Computed values

## Au2BeBr4 (I-42m, no. 121)
r2SCAN results
formation energy: -0.51 eV/atom

## F6MgPd (Fm-3m, no. 225)
HSE06 results
formation energy: -2.20 eV/atom